ωB97X-D3(BJ) predicts that the gas-phase ligand exchange MoCp2Cl2 + AlCl3 → MoCpCl3 + AlCpCl2 has a Mo-Cl distance (new bond in the first product) of 2.31 Å, a Mo-Cl Mayer bond order (new bond in the first product) of 1.04, a Hirshfeld charge on the Mo in the first product of 0.55 e, a Al-C distance (new bond in the second product) of 2.19 Å, a Al-C Mayer bond order (new bond in the second product) of 2.18 and a Hirshfeld charge on the Al in the second product of 0.46 e.

r2SCAN+rVV10 predicts that the reaction Ti-O + CH3OH → Ti-OCH3 + H-O of one molecule with one Ti-O bond in TiO2 glass (attack on the Ti of an TiO6 unit at one 1.84 Å bond chosen for a low saddle point, leaving O shared by 2 Ti with a bridging angle of 101°) (remark: barely checked against measurements; a learned potential made the glass; other bonds change too; probably about 0.2 eV too low, to judge by coupled cluster on molecules; the search is unsure in glasses with a metal; includes a lasting rearrangement of the glass) has a transition-state energy (relative to the free gas and the empty glass) of 0.18 eV.